| Compound | Symmetry | System | Functional | Remark | Result |
|---|---|---|---|---|---|
| gas-phase reaction [ZnH(NH2)]2 → 2 ZnH(NH2) | - | - | a collision-limit estimate on CCSD(T)//PBE0-D3(BJ) | not checked against measurements | log10 of an upper bound on the high-pressure rate constant in s⁻¹ (200 °C) 2.3; log10 of an upper bound on the high-pressure rate constant in s⁻¹ (300 °C) 5.1; log10 of an upper bound on the high-pressure rate constant in s⁻¹ (400 °C) 7.0 |
| Ni at the Σ11 (113)[1-10] symmetric tilt grain boundary in fcc Cu | - | 1.18 solute atoms per nm² | r²SCAN | this method missed its lab check; the solute's site lies off the boundary plane | segregation energy from its most stable site in bulk Cu (negative if bound) (most stable site) 0.02 eV |
| monoclinic HfO₂ | P2₁/c | Mo interstitial (Moᵢ), overall spin moment 1 μB when the defect charge is +3, 2 μB when it is +2, metastable arrangement when it is +2 | r²SCAN | a lower electronic state was found; such energies were too low in their lab check | vertical emission energy if radiative (electron capture at charge +3) 0.88 eV; vertical photoionization energy (electron release from charge +2) 3.52 eV |
| silanol-terminated SiO₂(101) in the α-cristobalite structure, αOH = 4.9 OH/nm² (single silanols only) | - | reaction O-Hf(C5H5)(NMe2)2* + O3 → O-Hf(C5H5)(NMe2)(NMeCH2-OOOH)* (oxidant's insertion; following O-H* + HfCp(NMe2)3 → O-Hf(C5H5)(NMe2)2* + HNMe2; the grafted Hf is bonded to one O of the surface), A = 1.63 nm² per surface cell | HSE06-D3(BJ)//r2SCAN+rVV10 | not checked against measurements; a barrierless path may exist; a higher saddle may lie on the way; a lower path may exist; an electron probably moves on adsorption; its electronic state is in doubt; one determinant describes ozone poorly; the surface has already gained unpaired spins | activation barrier (from the adsorbed state) 0.48 eV; overall barrier (largest rise from any state to a later one) 0.48 eV |
| gas-phase reaction NbF4(NEtMe) → NbF4 + NEtMe | - | - | a collision-limit estimate on ωB97M-V//PBE0-D3(BJ) | not checked against measurements | log10 of an upper bound on the high-pressure rate constant in s⁻¹ (200 °C) -12.5; log10 of an upper bound on the high-pressure rate constant in s⁻¹ (300 °C) -6.9; log10 of an upper bound on the high-pressure rate constant in s⁻¹ (400 °C) -2.9 |
| single Ti atom adsorbed on the S side of free-standing 2H Janus WSSe monolayer | - | - | r2SCAN+rVV10 | - | most stable charge with Fermi level in mid gap 0.00 e |
| bare α-Al2O3(0001) | - | ordered monolayer of the amine C6H7N (R-NH2 → RNH2*, R = phenyl) | rev-vdW-DF2 | not checked against measurements; a small difference, which magnifies errors | reaction energy per added molecule (on going from 2.56 to 3.41 per nm², negative if favourable) -1.8 eV; reaction energy per added molecule (on going from 3.41 to 5.11 per nm², negative if favourable) -0.6 eV |
| clean (001) face of TiSi₂ in the C54 structure | - | F atom (bonded to Ti of the surface; one of 2 alike) of reacted NF3 (split into N (on Si and Ti), F (on Si) and 2 × F (on Ti)), surface coverage 0.64 nm⁻² | r2SCAN ΔSCF on r2SCAN+rVV10 geometries | its lab check passed, but had no case like this; the thin slab distorts; the surface is metastable, as it has a lower form; other products may be lower | core-level F 1s binding energy (from the Fermi level, calibrated to one measured line) 683.69 eV |
| hydroxylated monoclinic ZrO2(-111), with 2.3 terminal OH, 2.3 bridging OH and 2.3 H2O per nm² | - | reaction O-H* + Hf(NEtMe)4 → O-Hf(NEtMe)3* + HNEtMe (first ligand exchange), A = 1.33 nm² per surface cell | ωB97M-V//r2SCAN+rVV10 | not checked against measurements | reaction energy (from the separated reactants to the separated products) -1.91 eV; reaction energy (from the separated reactants to the separated products, at the best site found) -2.89 eV; reaction energy (from the separated reactants to the adsorbed products, before desorption) -2.55 eV; desorption energy of the gaseous product 0.64 eV |
| perovskite modification of LaAlO₃ | - | (110)-oriented film under +2% biaxial strain, space group C2/c, pseudocubic axes with a ≤ b, single domain, 0 K, constant strain | GGA-PBEsol | not checked against measurements | lowest principal static permittivity 25.7; middle principal static permittivity 28.7; highest principal static permittivity 34.4 |
| surface reaction cyclo[CCCH₂CH₂CCHCH₂CH](ads) → cyclo[CCCH₂CH₂CCCH₂CH](ads) + H(ads) on Ru(0001) | - | - | harmonic transition-state theory on RPBE//rev-vdW-DF2 | - | log10 of the forward rate constant in s⁻¹ (200 °C) 10.8; log10 of the forward rate constant in s⁻¹ (300 °C) 11.2; log10 of the forward rate constant in s⁻¹ (400 °C) 11.5; log10 of the backward rate constant in s⁻¹ (300 °C, per site at unit coverages) 7.4 |
| wurtzite AlN | P63mc | Li on Al's site next to interstitial H, charge 0, Cs but nearly C3v symmetry | RPBE at r2SCAN's lattice | - | bond length H-N (at the defect) 1.018 Å; distance H···N (to the nearest acceptor that the defect's H faces) 2.527 Å; bond length Li-H (at the defect) 1.811 Å |
| dimerized Si(100)-(2×1) with one terminal Si-Cl bond per dimer atom | - | etch step (*Si)2(*SiCl)Si• + CHF3(g) → (*Si)2(*SiCl)SiF + CHF2(g) (the dangling bond taking F from CHF3), simulation cell of 1.18 nm² | r2SCAN+rVV10 | its k-points omit Γ, so the gap may be too wide | highest occupied level of the slab (before the step, relative to vacuum) -6.07 eV; lowest unoccupied level of the slab (before the step, relative to vacuum) -4.94 eV; highest occupied level of the slab (after the step, with any gaseous product gone, relative to vacuum) -6.27 eV |
| aqueous-phase reaction of the [B(OH)₃-F]⁻ anion with water to break the B-F bond | - | 3 further explicit waters, in pure water, dissociative path | ωB97M-V/SMD//B3LYP-D4 | this method missed its lab check; the change with temperature is unreliable | Gibbs energy barrier at 80 °C (largest rise from the reactants or any minimum reached first) 50.3 kJ/mol; log10 of the Eyring rate per bond in s⁻¹ (80 °C, in pure water) 5.4; Gibbs energy barrier at 160 °C (largest rise from the reactants or any minimum reached first) 63.5 kJ/mol; log10 of the Eyring rate per bond in s⁻¹ (160 °C, in pure water) 5.3 |
| InGaZnO₄ quenched into the amorphous state at 3 K ps⁻¹ | - | metal atom (of those within 4 Å) whose 1s level changes most at an O vacancy (charge +2) | HSE06 on r2SCAN geometries | such values missed their lab check; a learned potential made the glass; some sites include a lasting rearrangement of the glass | size of the quadrupole coupling C_Q of ⁶⁷Zn (mean over 11 sites where that is Zn) 38.8 MHz; size of the quadrupole coupling C_Q of ⁶⁷Zn (lowest of 11 sites where that is Zn) 20.3 MHz; size of the quadrupole coupling C_Q of ⁶⁷Zn (highest of 11 sites where that is Zn) 55.1 MHz; scatter (1σ) of the size of the quadrupole coupling C_Q of ⁶⁷Zn (over 11 sites where that is Zn) 12.6 MHz; size of the quadrupole coupling C_Q of ⁶⁷Zn (mean over the 4 sites where it's bonded to 3 O) 52.6 MHz; size of the quadrupole coupling C_Q of ⁶⁷Zn (mean over the 7 sites where it's bonded to 4 O) 30.9 MHz |
| wurtzite GaN | - | pair made of a N self-interstitial and a N self-interstitial (Nᵢ–Nᵢ), charge +1, spin 1/2, about C1 symmetry, nucleus: Ga with 4 N at 1.85 to 2.01 Å and 2 Ga at 2.72 to 2.73 Å, 1.85 Å from the atom with the most spin | r2SCAN on HSE06 geometries | - | net spin on the atom (in its Voronoi cell) 0.007 electrons |
| amorphous ternary oxide containing indium and gallium in a mole ratio of 1 to 5 | - | O atom (neighbours Ga at 1.89 Å (which has 4 O), Ga at 2.02 Å (4 O), Ga at 2.10 Å (6 O), In at 2.26 Å (5 O); 2.62 Å from the defect) at an O vacancy (charge +1; the missing O was bonded to 1 In and 2 Ga; nearest metals Ga at 1.9 Å, In at 2.2 Å, Ga at 2.4 Å, Ga at 3.4 Å and Ga at 3.7 Å) | r²SCAN | a learned potential made the glass; this form is never the stable one in HSE06 | net s spin on the atom (in its PAW sphere) 0.012 electrons; net p spin on the atom (in its PAW sphere) 0.075 electrons |
| SiO₂ on (001) silicon | - | Si dangling bond (backed by three Si, a model of the Pb1 centre) with added O near the interface, depth in Si = 0.7 Å, relative to interface 2 | HISS | one site in one model; the site was built around H, so may be tight; a lower structure may be missing; the passivant also bonds to other atoms; the defect moves or rebonds away from this site; a nearby site is lower; not checked against measurements | binding energy (positive if bound) relative to a free O atom (charge 0 before and after) 5.71 eV; binding energy (positive if bound) relative to a free O atom (Fermi level at mid-gap of Si) 5.71 eV; binding energy (positive if bound) relative to a free O atom (Fermi level at the CBM of Si) 5.58 eV |
| an isolated pair of neutral Ta and Bi atoms | - | lowest electronic state found, positive if the Bi end is positive | scalar-relativistic r2SCAN | - | dipole moment (1 Å apart) -4.53 D; dipole moment (1.1 Å apart) -4.46 D; dipole moment (1.2 Å apart) -1.61 D; dipole moment (1.3 Å apart) -1.10 D; dipole moment (1.4 Å apart) 0.25 D; dipole moment (1.5 Å apart) 0.35 D |
| gas-phase dissociative electron attachment e⁻ + CoMe(CO) → CoMe⁻ + CO | - | - | r2SCAN-D4//ωB97X-D3(BJ) | not checked against measurements; a ground state's spin is unsure | thermochemical threshold energy at 0 K 1.19 eV |
| clean TiN(100) | - | reaction Zr(NMe2)4 → C8H23N4Zr* + H* (by C-H scission, on the surface's metal atoms; Zr(NMe2)4 = tetrakis(dimethylamido)zirconium) at a full inhibitor layer of aniline (bound by aniline → C6H6N* + ½ H2; 4.5 per nm²), in-plane cell area 1.78 nm², pressure of the gas 10 Pa | transition-state theory on optB88-vdW//r2SCAN+rVV10 | not checked against measurements; a higher saddle may lie on the way; an unconfirmed saddle; its electronic state is in doubt; with estimated vibrations | Arrhenius activation energy of the reaction from the adsorbed state (250 °C) 2.86 eV; log10 of the rate constant of the reaction from the adsorbed state in s⁻¹ (250 °C) -20.1 |
| amorphous 5:1:3 indium-gallium-zinc oxide | - | Zn atom (bonded to 4 O; 2.95 Å from the defect) at an O vacancy holding one H (charge +1; as H on metal; the missing O was bonded to 1 Ga and 2 Zn; nearest metals Ga at 1.8 Å, Zn at 2.0 Å, Zn at 2.3 Å, Zn at 2.9 Å and Zn at 3.2 Å) | LAK on r2SCAN geometries | such values missed their lab check; a learned potential made the glass | quadrupole coupling C_Q of ⁶⁷Zn 25.8 MHz |
| aniline adsorbed on bare bixbyite In2O3(111) | - | associative (non-dissociative) adsorption at 0.56 nm⁻² | rev-vdW-DF2//r2SCAN+rVV10 | - | adsorption energy (negative if bound) -1.46 eV |
| Ca-doped rocksalt GaN with 12.5% cation substitution and charge-compensating vacancies on 4.17% of the nitrogen sites | - | fully relaxed Ga₄₂Ca₆N₄₆ supercell, one special quasi-random structure | r2SCAN+rVV10 | - | volume per cation site 21.47 Å³ |